{"compound": "the gas-phase abstraction AlH(CH3)2 + NH2 → Al(CH3)2 + NH3", "method": "CCSD(T)//ωB97X-D3(BJ)", "reaction enthalpy at 298 K [kJ/mol]": -88.9}
{"compound": "nitrogen atom adsorbed on the clean (110) facet of RuO2", "system": "coverage 0.85 per nm²", "method": "r2SCAN+rVV10", "remark": "the slab's magnetism is unchecked; the slab's magnetism is probably much exaggerated; at best metastable, as a reacted form is lower in r2SCAN+rVV10", "shortest bond from adsorbate N to surface Ru [Å]": 1.60}
{"compound": "F-atom loss on electron ionization of gaseous TaH2F (products: TaH2⁺ + F + 2 e⁻)", "method": "B2GP-PLYP-D3(BJ)//ωB97X-D3(BJ)", "remark": "not checked against measurements", "thermochemical threshold energy at 0 K [eV]": 14.22}
{"compound": "bare Ru(0001) as against amorphous InGaZnO4 with 6.9 × 10¹⁴ OH/cm²", "system": "initial uptake of bis(ethylcyclopentadienyl)ruthenium after the inhibitor (dimethylamino)trimethylsilane (100 Pa; a full layer wherever it stays), precursor at 10 Pa", "method": "transition-state theory on rev-vdW-DF2//r2SCAN+rVV10 (no better than guessing on published processes)", "remark": "this method missed its lab check on sticking probabilities; first steps on ideal surfaces, not a film's selectivity; one patch of a glass that a learned potential made; the slab has a lower form; this approach missed its lab check on selectivity; uptake on InGaZnO4 may be too low; uptake on Ru(0001) is rough", "log10 of the uptake rate on Ru(0001) over that on InGaZnO4 (150 °C)": 53.4, "log10 of the uptake rate on Ru(0001) over that on InGaZnO4 (250 °C)": 43.1, "log10 of the uptake rate on Ru(0001) over that on InGaZnO4 (350 °C)": 36.1}